DFT results

## tetragonal CaFe4Ga2 [P42/mnm]
r2SCAN results
ΔHf: -0.06 eV atom⁻¹

## triclinic Sc17SnSe18S18 [P1]
r2SCAN results
ΔHf: -1.62 eV atom⁻¹